Formula & Symmetry & Method & Result \\
\hline
At2Bi3LiO4 & Amm2 & r2SCAN & electrons per atom (filled shells, Bi 6s) 1.8; band centre from the valence band top (filled shells, Bi 6s) -9.67 eV; electrons per atom (filled shells, Bi 6p) 1.5; band centre from the valence band top (filled shells, Bi 6p) -4.38 eV; electrons per atom (filled shells, O 2p) 5.0; band centre from the valence band top (filled shells, O 2p) -3.67 eV \\
Br3CEu2LiN2 & Fd-3m & r2SCAN & electrons per atom (filled shells, Eu 5d) 0.9; band centre from the valence band top (filled shells, Eu 5d) -5.71 eV; electrons per atom (filled shells, Eu 4f) 7.0; band centre from the valence band top (filled shells, Eu 4f) -0.10 eV; electrons per atom (filled shells, C 2p) 1.9; band centre from the valence band top (filled shells, C 2p) -7.66 eV \\